compound, system, theory, remark, r(Cl···Si) of the scissile bond in the transition structure [Å], "rigid-slab imaginary frequency at the first-order saddle point, given as a positive number [cm^-1]", net Bader charge of the adsorbate at the transition state [e], zero-point energy correction to the forward activation energy [eV]
"SiH₂Cl₂* ⟶ SiH₂Cl* + Cl* on a 9.0 nm⁻² Cl-precovered, Si-terminated CoSi₂(111) surface", slab cell with a surface area of 1.12 nm², rev-vdW-DF2, "the barrier may be too high, as the path starts above the reactants' lowest state; may include a further rebuilding of the surface", 2.75, 88, -0.50, 0.00
the reaction SiCl2I2* → SiClI2* + Cl* on Si-terminated Mo5Si3(110), -, rev-vdW-DF2, DFT didn't follow the whole path, 2.07, 19, -0.18, -0.01
dissociation of SiBr₂Cl* into SiBr₂* and Cl* on the Si-terminated HfSi(210) surface (lattice parameters b < c < a), -, rev-vdW-DF2, -, 2.83, 96, -0.92, -0.01